Calculated properties

Compound  Symmetry  Case  Theory  Result
α-quartz SiO2  P3221  interstitial Au, charge +2, spin 1/2, about C2 symmetry, nucleus: O with 2 Si at 1.64 to 1.66 Å, 2.47 Å from the atom with the most spin, mean of 2 alike  PBEsol on HSE06 geometries  isotropic part of the ¹⁷O hyperfine tensor -25.2 MHz; b(¹⁷O) in A∥ = a + 2b -14.5 MHz; net unpaired spin inside the atomic Voronoi polyhedron 0.088 electrons
monoclinic HfO$_2$  -  nearest-neighbor F$_\text{O}$–V$_\text{O}$ pair, charge -2, spin 1/2, on the O site with 4 Hf at a mean 2.20 Å and the O site with 3 Hf at a mean 2.08 Å, about C1 symmetry, nucleus: O with 4 Hf at 2.10 to 2.26 Å, 2.2 Å from the atom with the most spin  HSE06  isotropic part of the ¹⁷O hyperfine tensor -3.20 MHz; b(¹⁷O) in A∥ = a + 2b -2.59 MHz; electric quadrupole interaction constant eQV_zz/h of O-17 -0.95 MHz; asymmetry parameter η 0.24; net unpaired spin inside the atomic Voronoi polyhedron 0.046 electrons; p-orbital spin population in the atom's PAW sphere 0.009 electrons
alpha-Al$_2$O$_3$  -  N$_\text{i}$, charge 0, spin 1/2, about C1 symmetry, nucleus: O with 4 Al at 1.81 to 2.04 Å, 3.3 Å from the atom with the most spin  HSE06  isotropic part of the ¹⁷O hyperfine tensor -12.9 MHz; b(¹⁷O) in A∥ = a + 2b -4.94 MHz; electric quadrupole interaction constant eQV_zz/h of O-17 3.41 MHz; asymmetry parameter η 0.08; net unpaired spin inside the atomic Voronoi polyhedron 0.026 electrons; s-orbital spin population in the atom's PAW sphere 0.002 electrons